Relaxed structures from a DFT study of atomic F adsorbed on Rh(111) precovered with 9.9 F per nm²

They can include metastable forms and reference structures, such as a clean host or a free molecule. Learned potentials proposed many of the starting structures, and made any amorphous part.

A slab (F11Rh64), relaxed in rev-vdW-DF2 with the first 32 atoms held:
75
Lattice="10.7803 0 0 -5.3901 9.336 0 0 0 22.5" pbc="T T F"
Rh 0 1.556 6
Rh 2.695 1.556 6
Rh 5.39 1.556 6
Rh 8.085 1.556 6
Rh -1.347 3.89 6
Rh 1.347 3.89 6
Rh 4.043 3.89 6
Rh 6.738 3.89 6
Rh -2.695 6.224 6
Rh 0 6.224 6
Rh 2.695 6.224 6
Rh 5.39 6.224 6
Rh -4.043 8.558 6
Rh -1.348 8.558 6
Rh 1.348 8.558 6
Rh 4.043 8.558 6
Rh 1.347 0.778 8.2
Rh 4.043 0.778 8.2
Rh 6.738 0.778 8.2
Rh 9.433 0.778 8.2
Rh 0 3.112 8.2
Rh 2.695 3.112 8.2
Rh 5.39 3.112 8.2
Rh 8.085 3.112 8.2
Rh -1.347 5.446 8.2
Rh 1.347 5.446 8.2
Rh 4.043 5.446 8.2
Rh 6.738 5.446 8.2
Rh -2.695 7.78 8.2
Rh 0 7.78 8.2
Rh 2.695 7.78 8.2
Rh 5.39 7.78 8.2
Rh 5.384 0.002 10.336
Rh -2.684 4.668 10.344
Rh 5.379 4.669 10.348
Rh 1.343 7.003 10.344
Rh 6.731 7.009 10.349
Rh 10.749 0.005 10.417
Rh 1.339 2.33 10.426
Rh 4.052 2.336 10.382
Rh 6.741 2.344 10.402
Rh 9.414 2.322 10.409
Rh -0.005 4.681 10.403
Rh 2.677 4.674 10.418
Rh -1.351 7.007 10.437
Rh 4.034 7 10.423
Rh -2.7 9.319 10.37
Rh 2.674 9.33 10.397
Rh 2.723 1.537 12.501
Rh 5.405 1.594 12.521
Rh -1.366 3.91 12.52
Rh 4.057 3.885 12.53
Rh 6.736 3.908 12.507
Rh -2.695 6.225 12.532
Rh -0.044 6.221 12.547
Rh 5.406 6.212 12.502
Rh -4.044 8.537 12.528
Rh -1.398 8.561 12.545
Rh 1.322 8.552 12.488
Rh 0.044 1.557 12.571
Rh 8.022 1.607 12.581
Rh 1.377 3.824 12.577
Rh 2.739 6.217 12.569
Rh 4.054 8.506 12.568
F 3.69 0.684 14.137
F 9.425 0.798 14.054
F 1.322 5.395 14.059
F 6.729 5.474 14.075
F 0.175 7.871 14.11
F 6.657 1.545 14.211
F 0.93 2.549 14.208
F 3.404 7.366 14.216
F 4.108 3.919 14.438
F -1.527 3.989 14.421
F -4.155 8.459 14.433

A slab (F11Rh64), relaxed in rev-vdW-DF2 with the first 32 atoms held:
75
Lattice="10.7803 0 0 -5.3901 9.336 0 0 0 22.5" pbc="T T F"
Rh 0 1.556 6
Rh 2.695 1.556 6
Rh 5.39 1.556 6
Rh 8.085 1.556 6
Rh -1.347 3.89 6
Rh 1.347 3.89 6
Rh 4.043 3.89 6
Rh 6.738 3.89 6
Rh -2.695 6.224 6
Rh 0 6.224 6
Rh 2.695 6.224 6
Rh 5.39 6.224 6
Rh -4.043 8.558 6
Rh -1.348 8.558 6
Rh 1.348 8.558 6
Rh 4.043 8.558 6
Rh 1.347 0.778 8.2
Rh 4.043 0.778 8.2
Rh 6.738 0.778 8.2
Rh 9.433 0.778 8.2
Rh 0 3.112 8.2
Rh 2.695 3.112 8.2
Rh 5.39 3.112 8.2
Rh 8.085 3.112 8.2
Rh -1.347 5.446 8.2
Rh 1.347 5.446 8.2
Rh 4.043 5.446 8.2
Rh 6.738 5.446 8.2
Rh -2.695 7.78 8.2
Rh 0 7.78 8.2
Rh 2.695 7.78 8.2
Rh 5.39 7.78 8.2
Rh 5.389 0.012 10.336
Rh 2.701 4.669 10.336
Rh 1.359 7.014 10.335
Rh 0.005 0.001 10.442
Rh 2.701 0.007 10.391
Rh 1.358 2.336 10.392
Rh 4.051 2.344 10.446
Rh 6.723 2.336 10.38
Rh 9.429 2.307 10.392
Rh -2.684 4.672 10.401
Rh 0.018 4.676 10.396
Rh 5.388 4.656 10.376
Rh -1.334 7.012 10.395
Rh 4.025 6.998 10.39
Rh 6.716 7.012 10.397
Rh 2.683 9.324 10.39
Rh 2.67 1.544 12.508
Rh 8.072 1.551 12.521
Rh -1.367 3.904 12.53
Rh 1.337 3.892 12.501
Rh 6.767 3.908 12.522
Rh -2.689 6.197 12.534
Rh -0.02 6.212 12.523
Rh 2.674 6.246 12.499
Rh 5.376 6.217 12.515
Rh 1.349 8.54 12.503
Rh -1.354 8.55 12.496
Rh -0.113 1.571 12.595
Rh 5.443 1.593 12.585
Rh 4.097 3.923 12.585
Rh -4.085 8.453 12.604
Rh 4.009 8.539 12.551
F 1.18 0.682 14.078
F 4.052 0.768 14.07
F 2.655 3.161 14.073
F 1.445 5.563 14.091
F 0.097 7.839 14.088
F 6.883 1.252 14.173
F -0.689 2.93 14.213
F 4.522 5.353 14.172
F -3.2 7.269 14.215
F 6.946 4.029 14.422
F 3.905 8.498 14.456

A slab (F11Rh64), relaxed in rev-vdW-DF2 with the first 32 atoms held:
75
Lattice="10.7803 0 0 -5.3901 9.336 0 0 0 22.5" pbc="T T F"
Rh 0 1.556 6
Rh 2.695 1.556 6
Rh 5.39 1.556 6
Rh 8.085 1.556 6
Rh -1.347 3.89 6
Rh 1.347 3.89 6
Rh 4.043 3.89 6
Rh 6.738 3.89 6
Rh -2.695 6.224 6
Rh 0 6.224 6
Rh 2.695 6.224 6
Rh 5.39 6.224 6
Rh -4.043 8.558 6
Rh -1.348 8.558 6
Rh 1.348 8.558 6
Rh 4.043 8.558 6
Rh 1.347 0.778 8.2
Rh 4.043 0.778 8.2
Rh 6.738 0.778 8.2
Rh 9.433 0.778 8.2
Rh 0 3.112 8.2
Rh 2.695 3.112 8.2
Rh 5.39 3.112 8.2
Rh 8.085 3.112 8.2
Rh -1.347 5.446 8.2
Rh 1.347 5.446 8.2
Rh 4.043 5.446 8.2
Rh 6.738 5.446 8.2
Rh -2.695 7.78 8.2
Rh 0 7.78 8.2
Rh 2.695 7.78 8.2
Rh 5.39 7.78 8.2
Rh 2.69 0.001 10.345
Rh 8.078 0.008 10.349
Rh 1.341 2.336 10.336
Rh 1.335 7.003 10.347
Rh 4.053 7.002 10.344
Rh 10.776 0.005 10.437
Rh 4.022 2.329 10.397
Rh 6.705 2.339 10.416
Rh 9.427 2.318 10.37
Rh 0.008 4.67 10.382
Rh 2.698 4.678 10.401
Rh 5.371 4.657 10.409
Rh 8.076 4.664 10.425
Rh -4.047 7.016 10.403
Rh -1.366 7.008 10.418
Rh -0.009 9.334 10.423
Rh 8.082 1.535 12.527
Rh -0.051 1.56 12.545
Rh 2.669 1.552 12.488
Rh -1.32 3.871 12.502
Rh 1.361 3.929 12.52
Rh 0.014 6.219 12.53
Rh 2.692 6.242 12.506
Rh 5.371 6.244 12.52
Rh 1.363 8.545 12.501
Rh -4.087 8.557 12.548
Rh 4.042 8.559 12.532
Rh 5.4 1.504 12.568
Rh 3.98 3.942 12.58
Rh 6.781 3.892 12.57
Rh -2.666 6.159 12.577
Rh -1.304 8.551 12.57
F 1.523 0.864 14.109
F -0.356 3.01 14.138
F 5.383 3.132 14.054
F -2.718 7.727 14.059
F 2.687 7.809 14.075
F 4.751 0.365 14.216
F 2.612 3.876 14.21
F 7.67 4.882 14.207
F 7.968 1.455 14.432
F 0.064 6.247 14.438
F 5.213 6.321 14.421

A slab (F11Rh64), relaxed in rev-vdW-DF2 with the first 32 atoms held:
75
Lattice="10.7803 0 0 -5.3901 9.336 0 0 0 22.5" pbc="T T F"
Rh 0 1.556 6
Rh 2.695 1.556 6
Rh 5.39 1.556 6
Rh 8.085 1.556 6
Rh -1.347 3.89 6
Rh 1.347 3.89 6
Rh 4.043 3.89 6
Rh 6.738 3.89 6
Rh -2.695 6.224 6
Rh 0 6.224 6
Rh 2.695 6.224 6
Rh 5.39 6.224 6
Rh -4.043 8.558 6
Rh -1.348 8.558 6
Rh 1.348 8.558 6
Rh 4.043 8.558 6
Rh 1.347 0.778 8.2
Rh 4.043 0.778 8.2
Rh 6.738 0.778 8.2
Rh 9.433 0.778 8.2
Rh 0 3.112 8.2
Rh 2.695 3.112 8.2
Rh 5.39 3.112 8.2
Rh 8.085 3.112 8.2
Rh -1.347 5.446 8.2
Rh 1.347 5.446 8.2
Rh 4.043 5.446 8.2
Rh 6.738 5.446 8.2
Rh -2.695 7.78 8.2
Rh 0 7.78 8.2
Rh 2.695 7.78 8.2
Rh 5.39 7.78 8.2
Rh 5.383 0.007 10.349
Rh 10.776 0.001 10.344
Rh 9.426 2.337 10.336
Rh -1.359 7.003 10.348
Rh 1.358 7.002 10.344
Rh 8.082 0.005 10.437
Rh 1.327 2.329 10.397
Rh 4.011 2.339 10.417
Rh 6.733 2.317 10.37
Rh -2.686 4.67 10.381
Rh 0.004 4.678 10.402
Rh 2.677 4.656 10.409
Rh 5.382 4.664 10.426
Rh 4.038 7.015 10.403
Rh 6.719 7.008 10.418
Rh -2.704 9.334 10.423
Rh 5.388 1.535 12.528
Rh -0.025 1.55 12.488
Rh 8.035 1.559 12.545
Rh -1.333 3.928 12.521
Rh 6.766 3.871 12.501
Rh -2.68 6.219 12.53
Rh -0.002 6.242 12.507
Rh 2.677 6.244 12.52
Rh -1.331 8.546 12.501
Rh 1.348 8.559 12.532
Rh 3.999 8.556 12.548
Rh 2.707 1.504 12.568
Rh 1.285 3.942 12.581
Rh 4.087 3.891 12.571
Rh 5.419 6.158 12.577
Rh -3.998 8.551 12.569
F 9.609 0.869 14.11
F 7.734 3.018 14.136
F 2.687 3.132 14.054
F 5.365 7.729 14.059
F -0.009 7.808 14.075
F 2.057 0.364 14.216
F -0.08 3.879 14.211
F 4.973 4.883 14.208
F 5.278 1.458 14.433
F -2.63 6.252 14.438
F 2.516 6.322 14.421
